DFT results

AM05 predicts that the (100) surface plane of MgTl₂SiSe₄ in I-42m, no. 121 (film 11.9 angstroms in thickness) has an E_vac − E_CBM of 4.81 eV.
LDA+SOC gives the (110) surface plane of PaCl₄ in I4₁/amd, no. 141 (film 8.8 angstroms in thickness) (remark: doubtful: it includes the strain energy of another functional's geometry) a surface energy σ of 0.37 J m-2.
GGA-PBEsol gives TlCuBiCl₆ in C2, no. 5 (remark: doubtful: the gap is so narrow that the bands may be inverted) an electron effective mass of 1.23 mₑ.
BEEF-vdW gives a neutral Cu interstitial in Lu2GeSiO7 in Cm (33-atom cell) (remark: doubtful) a calculated largest energy gap near the Fermi level of 1.297 eV.